First-principles data

Formula  Space group  Case  Theory  Remark  Result
gaseous silicon tetraiodide (SiI4)  -  Si atom (bonded to 4 I), single molecule in vacuum  r²SCAN+rVV10  -  bond length d(Si-I) 2.44 Å
subsurface oxygen occupying an interstitial position in Si-terminated tetragonal WSi₂(112)  -  1.2 O/nm², most stable site at a depth of 2.15–4.3 Å  rev-vdW-DF2  -  maximum host-atom displacement Δr_max 0.45 Å; host strain energy E_strain 1.71 eV
(101) face of alpha-cristobalite SiO₂ carrying 4.9 hydroxyls per square nanometre as single silanols  -  C atom (bonded to H, 2 C and La; one of 15 alike) of intact adsorbed LaCp3, adsorbate coverage of 0.61 per nm²  r²SCAN+rVV10  -  bond length d(C-H) 1.08 Å; length of the C–C bond 1.41 Å; bond length d(C-La) 2.87 Å; perpendicular height above the outermost heavy atom of the adsorbate-free substrate 3.5 Å
CH₄/α-Al₂O₃(0001) (clean surface)  -  coverage 0.73 × 10¹⁴ cm⁻², molecular state  RPA@PBEsol//r²SCAN+rVV10  -  electronic adsorption energy ΔE_ads, exothermic negative -0.22 eV
amorphous MoO3 with 4.1 OH per nm² (a model of molybdenum's native oxide)  -  reaction Ru(tmm)(CO)3 → Ru(tmm)(CO)2* + CO (Ru(tmm)(CO)3 = tricarbonyl(trimethylenemethane)ruthenium) at a full inhibitor layer of 3-hexyne (bound by hexyne + H* → C6H11*; 2.7 per nm²), 1.46 nm² cell  HSE06-D3(BJ)//r²SCAN+rVV10  not checked against measurements; one patch of a glass that a learned potential made  energy of the adsorbed products relative to the separated reactants 1.29 eV; reaction energy including product desorption, relative to the separated reactants 1.34 eV
reaction [Ca(H₂O)₉]²⁺ + NH₂OH ⇌ [Ca(NH₂OH)(H₂O)₇]²⁺ + 2 H₂O in aqueous solution  -  ligand, in any protonation state: hydroxylamine  ωB97M-V/SMD//B3LYP-D4 with no outer waters  this method missed its lab check; the method's mean absolute error on like measurements is 8.1 log units  log10 of the association constant at 25 °C 0.5; ΔG°_rxn(25 °C) -2.9 kJ mol⁻¹
Al₃Pt₂  #164  Al self-interstitial (Alᵢ)  LAK + defect scattering theory  not checked against measurements  direction-averaged residual resistivity per atomic percent in the dilute limit 4.70 μΩ cm per at.%
Be₅Sc  #191  cell and coordinates from the r²SCAN meta-GGA  PBEsol + Boltzmann transport with a constant relaxation time  the same calculation in r2SCAN missed its lab check on Hall coefficients for a constant mean free path  normal Hall coefficient at 295 K (low field along a, negative for n-type conduction) 1.99 ×10⁻¹⁰ m³/C; initial slope dρ_H/dB of the ordinary Hall resistivity at 295 K for B ∥ c (negative if electron-like) 0.995 ×10⁻¹⁰ m³/C; orientationally averaged weak-field ordinary Hall coefficient at 295 K 1.66 ×10⁻¹⁰ m³/C
[WO₃(C₂H₄NO₂)(OH)]2- in aqueous media  -  distorted octahedral, singlet, ligand bound by 1 amine N and 1 carboxyl O; ligand, in any protonation state: glycinate  B3LYP-D4/C-PCM with no outer waters  -  W–O coordination distance for the bound carboxyl group 2.256 Å; W–N(amine) bond length 2.388 Å; shortest bond length from W to oxo 1.776 Å; longest bond length from W to oxo 1.795 Å; W–OH distance 2.075 Å
beta-trisilicon tetranitride  -  Cd substituting for Si (Cd(Si)), energetically preferred configuration in each charge state  DD-r²SCAN  the spin is unsure; not checked against measurements  relaxation volume of the defect with charge 0 15.7 Å³
Br-atom loss on electron ionization of gaseous HfCl₂Br₂ (products: HfCl₂Br⁺ + Br + 2 e⁻)  -  -  CCSD(T)//ωB97X-D3(BJ)  not checked against measurements  0 K thermochemical threshold energy 12.23 eV
borosilicate glass with 4 B per 15 Si and one extra Cu atom  -  for q = 0, averaged over cells with only the lowest-energy site of each counted  r2SCAN meta-GGA  the glass is a bond-switching model  Bader partial charge of copper 0.18 e; M_tot 1 μB
monoclinic hafnium dioxide  -  B interstitial (Bᵢ), charge +1, C1 symmetry, local vibrational mode: the highest of 2  r2SCAN meta-GGA  its lab check passed, but had no case like this  wave number within the harmonic approximation 1063 cm^-1; harmonic wavenumber ν̃ after ¹¹B → ¹⁰B isotope substitution of the defect boron atom 1098 cm^-1; ω_harm (¹⁶O→¹⁸O, one O at 1.41 Å from defect B) 1050 cm^-1
otherwise H-covered Si(001)-2×1 with rebonded SB steps  -  reaction Si2H5* + H* → SiH2* + SiH4(g) (elimination from an adsorbed fragment; the group's SiH3 leaves with the other site's H) at two neighbouring rebonded atoms at a step's foot (Si-Si2H5 and Si-H), 4.73 nm² cell  HSE06-D3(BJ)//r²SCAN+rVV10  not checked against measurements  reaction energy with products at infinite separation 1.38 eV; reaction energy, final state = products on the surface before desorption 1.05 eV; ΔE_des of the gaseous product 0.33 eV
PF₃ on Rh(111)  -  lateral cell area: 1.01 nm²  RPBE//rev-vdW-DF2  a forced packing, past saturation  average adsorption energy per adsorbate at a coverage of 7.0 nm⁻² (negative if bound) 0.07 eV
tBuCOOH adsorbed on Co(0001), with a full layer of H in fcc hollows  -  coverage 1.19 per nm², intact  r²SCAN+rVV10  -  Bader charge on the adsorbate (net, positive for electron loss) -0.02 e; ΔΦ -0.38 eV; adsorbate spin magnetic moment from Hirshfeld partitioning (absolute value) 0.00 μB